First-principles data

crystal & symmetry & case & theory & remark & result \\
\hline
CrOCl & - & Ni atom occupying a Cr lattice site in a sheet, substitution level 1/8 & r2SCAN meta-GGA & doubtful & total magnetization of the cell 22 μB \\
PdPtFe$_2$ (110) & Pmmm & t$_{film}$ = 6.5 Å & DFT (PBEsol) & - & average nearest-neighbor distance 2.596 Å; film thickness t from the outermost nuclear positions 4.364 Å; shortest interatomic contact 2.582 Å \\
Pb$_5$S$_3$Se$_2$ (010) & Immm & t$_{film}$ = 12.2 Å & TPSS & doubtful: it includes the strain energy of another functional's geometry & surface formation energy 0.2 J/m^2 \\
Ta$_6$GeSi & Pm$\bar{3}$ & - & DFT (PBEsol) & - & electronic density of states near the Fermi level (within about 0.4 eV) 0.937 states/eV per atom \\
BiSb$_3$Te$_6$ & Cm & - & PBE+D3(BJ) & - & atomic volume 31 Å³ per atom \\
Sn$_8$CuAu (010) & C222 & t$_{film}$ = 11.8 Å & DFT (PBE) & - & surface formation energy 0.3 J/m^2 \\
YRh2 & Fd-3m & La substituting for Y, 25% La & DFT-LDA & - & electronic density of states near the Fermi level (within about 0.4 eV) 0.718 states/eV per atom \\
L10 FeNi (110) & P4/mmm & t$_{film}$ = 8.7 Å & DFT (PBEsol) & - & workfunction 4.7 eV \\
VMoSe$_4$ & P$\bar{6}$m2 & Bi atom occupying a Mo lattice site, substitution level 1/4 & r2SCAN+rVV10 & doubtful: it includes the strain energy of another functional's geometry & substitution energy E$_{sub}$ 5.1 eV \\
Li$_2$HOI (001) & Pnma & t$_{film}$ = 9.9 Å & DFT (PBE) & - & surface formation energy 0.2 J/m^2 \\
Al$_4$CuCo & P4/mmm & neutral antisite Al on the Cu sublattice, supercell size: 24 atoms & DFT (PBEsol) & - & mean radial shift ⟨Δr⟩ of the defect's first neighbours (negative if inward) 0.029 Å; maximum host-atom displacement Δr$_{max}$ 0.097 Å \\
β-Ge$_3$N$_4$ (0001) & - & t$_{film}$ = 7.8 Å & DFT (PBE) & - & E$_{vac}$ − E$_{VBM}$ 5.9 eV \\